First-principles data

Formula	Functional	Result
a (10-11) grain boundary in Ru with its roomy atom taken out	r2SCAN	segregation energy per defect 0.0428 eV; excess volume 0.934 Å; specific resistance 0.5697 fΩ m²
Se substituting for Ge in plane 4 (site 5, 2 Ge and 2 Si neighbors) at the a-Ti0.50(Si,Ge)0.50/Si0.5Ge0.5 interface, wide sample 4	HSE06 + SOC	segregation energy from the bulk -1.38 eV; shift of the electron barrier -0.230 eV
(11-23) GB in Ru (configuration 2) with interstitial S at site 2	r2SCAN	segregation energy per defect -2.34 eV; boundary energy 0.717 J/m²; excess volume 0.755 Å; specific resistance 0.9225 fΩ m²
Si(110)/SiO2 interfacial H hopping (path Zn–Si³⁺–O, Zn replacing Si⁰, model H, entry 52, r(Si–Si) = 2.31 Å, θ(Si–O–Si) = 146°, strain -2.0%, q = +1)	PET-MAD (a learned potential)	formation energy relative to the atom in crystalline Si and a host with the same charge -1.56 eV; energy change in the hop 1.29 eV
Sb substituting for Ge in plane 4 (site 3, 2 Ge and 2 Si neighbors) at the a-Ti0.50(Si,Ge)0.50/Si0.5Ge0.5 interface, sample 10	r2SCAN (VASP, relaxed, spin orbit: False)	segregation energy from the bulk -0.461 eV; shift of the electron barrier -0.507 eV; volume added by the dopant 8.02 Å³
Σ5(310) grain boundary in molybdenum with carbon occupying interstices 1 and 2 and oxygen replacing the host atom at the tight site	r2SCAN	segregation energy per defect -1.49 eV; excess volume 1.43 Å; specific resistance 1.740 fΩ m²
substitutional In on Si site 3 (1 Ni and 3 Si neighbors) in layer 1 of the a-Ni0.50Si0.50/Si interface (sample 3)	PET-MAD (a learned potential, unrelaxed)	segregation energy from the bulk -0.108 eV
B for Si in plane 4 (site 1, with 4 Si as neighbours) at a contact of amorphous Ti0.50Si0.50 on Si, sample 9	r2SCAN (VASP, relaxed, k points: 4)	segregation energy from the bulk -1.02 eV; shift of the electron barrier 0.538 eV; volume added by the dopant -11.7 Å³